Calculated properties

* dissociative ionization of gaseous WCl5(C2H4) to WCl5⁺ + C2H4 + 2e⁻ by electron impact: PBE0-D3(BJ)//ωB97X-D3(BJ) (remark: not checked against measurements) thermodynamic threshold energy at 0 K 8.91 eV
* Mo(C2H4)⁻ + CO channel of dissociative attachment to Mo(C2H4)(CO) in the gas phase: B2GP-PLYP-D3(BJ)//ωB97X-D3(BJ) (remark: not checked against measurements; a ground state's spin is unsure) thermodynamic threshold energy at 0 K 0.78 eV
* gas-phase dissociative electron attachment e⁻ + GaMe3(OH2) → GaMe3⁻ + H2O: B2GP-PLYP-D3(BJ)//ωB97X-D3(BJ) (remark: not checked against measurements) thermodynamic threshold energy at 0 K 0.56 eV
* electron-impact ion-pair formation from gas-phase B(SiH3) giving B⁺ + SiH3⁻: r2SCAN-D4//ωB97X-D3(BJ) (remark: not checked against measurements; a structure keeps a stray imaginary mode) thermodynamic threshold energy at 0 K 10.00 eV
* dissociative electron attachment to gas-phase SO2H2 yielding H⁻ and HSO2: CCSD(T)//ωB97X-D3(BJ) (remark: not checked against measurements) thermodynamic threshold energy at 0 K 2.28 eV
* the gas-phase ion-pair formation e⁻ + LaH(NHMe)2 → La(NHMe)2⁺ (rearranged) + H⁻ + e⁻: PBE0-D3(BJ)//ωB97X-D3(BJ) (remark: not checked against measurements) thermodynamic threshold energy at 0 K 6.85 eV
* dissociative electron attachment to gas-phase IrOF yielding O⁻ and IrF: r2SCAN-D4//ωB97X-D3(BJ) (remark: not checked against measurements; includes a large, rough spin-orbit shift) thermodynamic threshold energy at 0 K 4.56 eV
* the gas-phase dissociative electron attachment e⁻ + SiH(OH)2 → Si(OH)2 + H⁻: CCSD(T)//ωB97X-D3(BJ) (remark: not checked against measurements) thermodynamic threshold energy at 0 K 0.98 eV
* the gas-phase ion-pair formation e⁻ + MgCp(NCO) → MgCp⁺ + NCO⁻ + e⁻: PBE0-D3(BJ)//ωB97X-D3(BJ) (remark: not checked against measurements) thermodynamic threshold energy at 0 K 7.94 eV
* gas-phase dissociative ionization e⁻ + AlEt2 → AlEt⁺ + C2H5 + 2 e⁻: PBE0-D3(BJ)//ωB97X-D3(BJ) (remark: not checked against measurements) thermodynamic threshold energy at 0 K 9.07 eV
* gas-phase dissociative electron attachment e⁻ + Mo(NtBu)2Me → Mo(NtBu)2⁻ + CH3: B2GP-PLYP-D3(BJ)//ωB97X-D3(BJ) (remark: not checked against measurements) thermodynamic threshold energy at 0 K 1.95 eV
* gas-phase reaction e + IrOBr3 → IrOBr2 + Br⁺ + 2e: r2SCAN-D4//ωB97X-D3(BJ) (remark: not checked against measurements) thermodynamic threshold energy at 0 K 13.76 eV
* Co(NO)⁻ + CO channel of dissociative attachment to Co(CO)(NO) in the gas phase: r2SCAN-D4//ωB97X-D3(BJ) (remark: not checked against measurements) thermodynamic threshold energy at 0 K 1.09 eV
* gas-phase dissociative electron attachment e⁻ + InH2(SiMe3) → InH2 + SiMe3⁻: CCSD(T)//ωB97X-D3(BJ) (remark: not checked against measurements) thermodynamic threshold energy at 0 K 1.78 eV
* the gas-phase dissociative ionization e⁻ + PtOF → PtO + F⁺ + 2 e⁻: CCSD(T)//ωB97X-D3(BJ) (remark: not checked against measurements; a ground state's spin is unsure) thermodynamic threshold energy at 0 K 21.09 eV
* the gas-phase dissociative electron attachment e⁻ + AlHFCl → AlHCl⁻ + F: B2GP-PLYP-D3(BJ)//ωB97X-D3(BJ) (remark: not checked against measurements) thermodynamic threshold energy at 0 K 5.21 eV
* the gas-phase dissociative ionization e⁻ + Pd(hfac)2 → Pd(hfac) + hfac⁺ (rearranged) + 2 e⁻, hfac: hexafluoroacetylacetonato: ωB97M-V//ωB97X-D3(BJ) (remark: not checked against measurements) thermodynamic threshold energy at 0 K 13.31 eV
* gas-phase dissociative electron attachment e⁻ + TiCpF → TiF⁻ + Cp: PBE0-D3(BJ)//ωB97X-D3(BJ) (remark: not checked against measurements) thermodynamic threshold energy at 0 K 3.53 eV
* the gas-phase dissociative ionization e⁻ + Si(SiMe3)F3 → SiF3⁺ + SiMe3 + 2 e⁻: PBE0-D3(BJ)//ωB97X-D3(BJ) (remark: not checked against measurements) thermodynamic threshold energy at 0 K 12.86 eV
* the gas-phase dissociative ionization e⁻ + RuCl2(CO)4 → RuCl2(CO)3⁺ + CO + 2 e⁻: B2GP-PLYP-D3(BJ)//ωB97X-D3(BJ) (remark: not checked against measurements) thermodynamic threshold energy at 0 K 10.66 eV
* reaction CF2I2(g) + e⁻ → CFI2⁺(g) + F(g) + 2e⁻: r2SCAN-D4//ωB97X-D3(BJ) thermodynamic threshold energy at 0 K 12.28 eV
* gas-phase reaction e + SeHF → SeH + F⁺ + 2e: r2SCAN-D4//ωB97X-D3(BJ) (remark: not checked against measurements) thermodynamic threshold energy at 0 K 20.78 eV
* dissociative electron attachment to gas-phase NCO yielding O⁻ and CN, parent molecule: the neutral radical of the isocyanato ligand: r2SCAN-D4//ωB97X-D3(BJ) (remark: not checked against measurements) thermodynamic threshold energy at 0 K 4.73 eV
* gas-phase reaction e + InHF2 → InHF + F⁺ + 2e: ωB97M-V//ωB97X-D3(BJ) (remark: not checked against measurements) thermodynamic threshold energy at 0 K 22.21 eV